## (11-20)-oriented CdSiCTe surface [R3m, rhombohedral], 7.8 Å slab
LDA results
ionization potential: 5.34 eV